Simulation summary

Within r2SCAN, interstitial platinum diffusion in θ-Al₂O₃ (path: the lowest for long-range travel along one line, charge 0) (remark: not checked against measurements) is found to have an Em(ΔV/V0 = -1.5%, hydrostatic strain) of 0.967 eV, an Em(ΔV/V0 = +1.5%, hydrostatic strain) of 0.887 eV, a hopping barrier for (001) biaxial strain of -2% of 1.003 eV, a hopping barrier for (001) biaxial strain of +2% of 0.816 eV, an Em under [100] uniaxial stress at -1% strain of 0.942 eV and an Em under [100] uniaxial stress at +1% strain of 0.912 eV.